Computed values

MoSc$_{2}$O$_{6}$ [P312] by r2SCAN+rVV10 -> density 4.51 g/cm³, cohesive energy 6.57 eV/atom
NbSeBr [R3m] by r2SCAN+D4 (remark: the magnetic order is undecided) -> magnetic moment 0.17 μB per atom
Al$_{4}$ScCa [R$\bar{3}$m] by PBEsol with the coupling to phonons -> Sommerfeld coefficient γ 11.29 mJ/(mol K²)
Be$_{22}$Hf$_{6}$B [Fm$\bar{3}$m] by r2SCAN -> density 6.87 g/cm³, energy above competing phases 146 meV/atom, cohesive energy 4.55 eV/atom, states at Fermi level 0.31 per eV per atom
CaN8 [P4/mmm] by r2SCAN -> magnetic moment 0.00 μB per atom
SbAs$_{3}$S$_{6}$ [Pc] by HSE06 -> calculated least direct gap 2.61 eV
ordered Ba$_{0.875}$Sr$_{0.125}$ [Im$\bar{3}$m] by r2SCAN -> density 3.41 g/cm³, cohesive energy 2.01 eV/atom, states at Fermi level 1.14 per eV per atom
Be$_{4}$CuPt [F$\bar{4}$3m] by r2SCAN -> formation energy -0.42 eV per atom
AgCs$_{2}$Cl$_{4}$ [I4/mmm] by r2SCAN -> least plasma energy over polarisations 0.24 eV, share of sunlight that a flat surface absorbs 72 %, plasmonic quality −ε1/ε2 at 633 nm 0.00, reflectance at 633 nm 5 %, transmittance of daylight through a film 10 nm thick 90 %
calcium magnesium silicide [F$\bar{4}$3m] by DD-r2SCANH -> excess of the least direct gap over the band gap by DD-r2SCANH 0.57 eV
Cu$_{2}$Ca [Imma] by anisotropic Eliashberg theory in PBEsol -> superconducting temperature by anisotropic Eliashberg theory 0.0 K
IrRu [R$\bar{3}$m] by r2SCAN -> magnetic moment 0.00 μB per atom